With HSE06 on r²SCAN geometries, we obtain for a Ga atom (bonded to 4 O; 3.87 Å from the defect) at an O vacancy holding one H (charge +1; as H on metal; the missing O was bonded to 3 Ga; nearest metals Ga at 1.5 Å, Ga at 1.9 Å, Ga at 3.4 Å, Ga at 3.6 Å and Ga at 3.6 Å) in amorphous In-Ga-O with In:Ga = 1:5 (remark: such values missed their lab check; a learned potential made the glass; includes a lasting rearrangement of the glass) a ⁷¹Ga C_Q of 22.5 MHz.

With LAK on r²SCAN geometries, we obtain for a Ga atom (bonded to 5 O; 3.94 Å from the defect) at an O vacancy (charge +2; the missing O was bonded to 1 In and 2 Ga; nearest metals In at 2.2 Å, Ga at 2.4 Å, Ga at 2.8 Å, Ga at 2.9 Å and Zn at 3.0 Å) in amorphous mixed oxide of indium, gallium and zinc in the atomic proportions 1:3:2 (remark: such values missed their lab check; a learned potential made the glass) a ⁷¹Ga C_Q of -16.8 MHz.

With LAK on r²SCAN geometries, we obtain for a Ga atom (with a share of the trapped electrons; neighbours O at 1.91, 1.95 and 1.95 Å; nearest metal Ga at 2.48 Å; 4.45 Å from the defect) at an O vacancy holding one H (charge -1; as H on metal; the missing O was bonded to 1 In and 3 Ga; nearest metals Ga at 1.8 Å, Ga at 2.0 Å, In at 2.5 Å, Ga at 2.5 Å and Ga at 3.1 Å) in amorphous mixed oxide of indium, gallium and zinc in the atomic proportions 1:4:1 (remark: such values missed their lab check; a learned potential made the glass; metals trap two of the electrons, and in HSE06 such forms are almost never as stable as charge +1) a ⁷¹Ga C_Q of -27.4 MHz and a quadrupolar asymmetry parameter η$_Q$ of 0.49.

With HSE06 on r²SCAN geometries, we obtain for a Ga atom (bonded to 4 O; 3.02 Å from the defect) at an O vacancy (charge 0; the missing O was bonded to 3 Ga; nearest metals Ga at 1.5 Å, Ga at 1.5 Å, Ga at 2.4 Å, Ga at 3.0 Å and Ga at 3.0 Å) in amorphous In-Ga-O with In:Ga = 1:2 (remark: such values missed their lab check; a learned potential made the glass) a ⁷¹Ga C_Q of 22.3 MHz.

With LAK on r²SCAN geometries, we obtain for a Ga atom (bonded to 4 O; 3.96 Å from the defect) at an O vacancy (charge +2; the missing O was bonded to 3 Ga; nearest metals Ga at 1.7 Å, Ga at 2.0 Å, Ga at 2.8 Å, Ga at 3.3 Å and Ga at 3.3 Å) in amorphous-phase Ga$_2$O$_3$ (remark: such values missed their lab check; a learned potential made the glass; includes a lasting rearrangement of the glass; the sign means little, as η is near 1) a ⁷¹Ga C_Q of 16.3 MHz.

With r2SCAN, we obtain for a Ga atom (bonded to 4 O; 2.25 Å from the defect) at an O vacancy (charge +2; the missing O was bonded to 3 Ga; nearest metals Ga at 2.3 Å, Ga at 2.3 Å, Ga at 2.9 Å, Ga at 3.0 Å and Zn at 3.3 Å) in amorphous Ga-Zn-O with Ga:Zn = 5:1 (remark: such values missed their lab check; a learned potential made the glass; includes a lasting rearrangement of the glass) a ⁷¹Ga C_Q of 35.3 MHz and a quadrupolar asymmetry parameter η$_Q$ of 0.23.

Calculations on a Ga atom (bonded to 4 O; 3.79 Å from the defect) at an O vacancy (charge 0; the missing O was bonded to 2 Ga and 1 Zn; nearest metals Ga at 1.6 Å, Zn at 1.7 Å, Ga at 2.8 Å, Zn at 3.0 Å and Ga at 3.2 Å) in amorphous Ga-Zn-O with Ga:Zn = 1:1 with LAK on r²SCAN geometries (remark: such values missed their lab check; a learned potential made the glass; the sign means little, as η is near 1) yield a ⁷¹Ga C_Q of 13.7 MHz.

With LAK on r²SCAN geometries, we obtain for a Ga atom (bonded to 5 O; to 4 O without the defect; 2.63 Å from the defect) at interstitial H (charge -1; as a hydroxyl; nearest metals Zn at 2.4 Å, Zn at 2.4 Å, Zn at 2.5 Å, Ga at 2.6 Å and Zn at 2.8 Å) in amorphous Ga-Zn oxide (Ga:Zn = 1:5) (remark: such values missed their lab check; a learned potential made the glass; metals trap two of the electrons, and in HSE06 such forms are almost never as stable as charge +1; the sign means little, as η is near 1) a ⁷¹Ga C_Q of -14.8 MHz.

With LAK on r²SCAN geometries, we obtain for a Ga atom (bonded to 4 O; 3.78 Å from the defect) at an O vacancy holding one H (charge -1; as H on metal; the missing O was bonded to 3 Ga; nearest metals Ga at 1.5 Å, Ga at 1.9 Å, Ga at 2.0 Å, Zn at 2.5 Å and Zn at 3.4 Å) in amorphous Ga-Zn-O with Ga:Zn = 1:2 (remark: such values missed their lab check; a learned potential made the glass; it may ionize in a larger cell; metals trap two of the electrons, and in HSE06 such forms are almost never as stable as charge +1) a ⁷¹Ga C_Q of -18.9 MHz.

Calculations on a Ga atom (bonded to 4 O at 1.83 to 1.89 Å) (the higher in coupling of 2 such) in amorphous In-Ga oxide (In:Ga = 1:1) (defect-free, quenched sample 8) with LAK on r²SCAN geometries (remark: such values missed their lab check; a learned potential made the glass) yield a ⁷¹Ga C_Q of -14.2 MHz.

With r2SCAN, we obtain for a Ga atom (bonded to 4 O; to 5 O without the defect; 2.41 Å from the defect) at an O vacancy with one H 2.2 Å away (charge -1; as H on metal; the missing O was bonded to 2 Ga and 1 Zn; the metals nearest to the vacant site are Ga at 1.2 Å, Zn at 1.9 Å, Ga at 2.4 Å, Ga at 2.7 Å and Zn at 3.1 Å) in amorphous Ga-Zn-O with Ga:Zn = 2:1 (remark: such values missed their lab check; a learned potential made the glass; metals trap two of the electrons) a ⁷¹Ga C_Q of 17.0 MHz and a quadrupolar asymmetry parameter η$_Q$ of 0.32.

Calculations on a Ga atom (bonded to 4 O at 1.84 to 1.87 Å) in amorphous In-Ga-Zn oxide (In:Ga:Zn = 2:3:1) (defect-free, quenched sample 3) with r²SCAN with semicore states (remark: such values missed their lab check; a learned potential made the glass) yield a ⁷¹Ga C_Q of -15.0 MHz.

Calculations on a Ga atom (bonded to 4 O; 3.19 Å from the defect) at an O vacancy holding one H (charge +1; as H on metal; the missing O was bonded to 1 In, 1 Ga and 1 Zn; nearest metals Ga at 1.8 Å, Zn at 2.3 Å, In at 2.6 Å, Ga at 3.2 Å and Zn at 3.3 Å) in amorphous mixed oxide of indium, gallium and zinc in the atomic proportions 1:2:1 with LAK on r²SCAN geometries (remark: such values missed their lab check; a learned potential made the glass) yield a ⁷¹Ga C_Q of -9.2 MHz.

With HSE06 on r²SCAN geometries, we obtain for a Ga atom (bonded to 4 O; 3.59 Å from the defect) at interstitial H (charge -1; as H on metal; nearest metals Zn at 1.7 Å, In at 2.0 Å, In at 2.8 Å, Zn at 3.1 Å and Ga at 3.4 Å) in amorphous mixed oxide of indium, gallium and zinc in the atomic proportions 1:1:2 (remark: such values missed their lab check; a learned potential made the glass; usually not the lowest form at this charge) a ⁷¹Ga C_Q of -18.8 MHz.

With LAK on r²SCAN geometries, we obtain for a Ga atom (bonded to 4 O at 1.81 to 1.91 Å) in amorphous mixed oxide of indium, gallium and zinc in the atomic proportions 3:1:1 (non-defective cell, melt-quench realization 5) (remark: such values missed their lab check; a learned potential made the glass) a ⁷¹Ga C_Q of 19.0 MHz.

With HSE06 on r²SCAN geometries, we obtain for a Ga atom (bonded to 4 O; 2.90 Å from the defect) at an O vacancy holding two H (charge 0; as two H on metals; the missing O was bonded to 1 In and 2 Zn; nearest metals Zn at 2.0 Å, In at 2.0 Å, Zn at 2.3 Å, In at 3.2 Å and Ga at 3.5 Å) in amorphous In-Ga-Zn oxide (In:Ga:Zn = 3:1:2) (remark: such values missed their lab check; a learned potential made the glass) a ⁷¹Ga C_Q of 12.5 MHz.